{"compound": "first-order saddle point on the gas-phase ligand-exchange pathway from Al(C2H5)2Cl + Zn(C2H5)2 to Al(C2H5)3 + Zn(C2H5)Cl", "system": "singlet reaction channel", "method": "ωB97X-D3(BJ)", "r_Al–Cl (breaking bond) [angstrom]": 2.11, "Mayer bond order of the breaking Al–Cl bond": 1.12, "r_Zn–C (breaking bond) [angstrom]": 1.96, "Mayer bond order of the breaking Zn–C bond": 0.96, "interatomic distance R(Al-C) of the incipient bond [angstrom]": 3.76, "Mayer bond order between the bond-forming Al and C atoms": 0.00}
{"compound": "gas-phase ligand exchange between CrO2Cl2 and AlH(CH3)2 to form CrH(O)2Cl and Al(CH3)2Cl", "method": "ωB97X-D3(BJ)", "length of the newly formed Al–Cl bond in the second product [angstrom]": 2.11, "Al–Cl Mayer bond order in the second product (new bond)": 1.14, "Al Hirshfeld charge (product 2) [e]": 0.58}
{"compound": "entrance-channel complex of the gas-phase WH2(O)Cl2 + AlH3 → WH3(O)Cl + AlH2Cl exchange reaction", "system": "multiplicity = 1", "method": "ωB97X-D3(BJ)", "d(Al–Cl) for the bond formed by the reaction [angstrom]": 4.20, "Mayer bond order (MBO) of the Al–Cl bond created during the reaction": 0.00}
{"compound": "intermediate in the gas-phase ligand-exchange reaction CoCl2 + Al(C2H5)3 → Co(C2H5)Cl + Al(C2H5)2Cl", "system": "quartet, with both the old and the new bonds", "method": "ωB97X-D3(BJ)", "d(Al–Cl) for the bond formed by the reaction [angstrom]": 2.26, "Mayer bond order (MBO) of the Al–Cl bond created during the reaction": 0.71}